Crystal, Space group, Case, Functional, Remark, Oxygen-17 quadrupole coupling constant (QCC) [MHz], Local spin population from Voronoi analysis [electrons]
α-Al2O3, -, "C_{Al}-C_{Al} associate, charge +3, spin 1/2, about C1 symmetry, nucleus: O with 3 Al at 1.89 to 1.99 Å, with the most spin", r2SCAN on HSE06 geometries, -, -10.4, 0.687
monoclinic ZrO2, P2_1/c, "Ge_{Zr}-F_{i} associate, charge 0, spin 1/2, about C1 symmetry, nucleus: O with 1 O at 2.07 Å and 3 Zr at 2.10 to 2.16 Å, 2.07 Å from the atom with the most spin", r2SCAN on HSE06 geometries, "a lower, rearranged state exists", -4.02, 0.361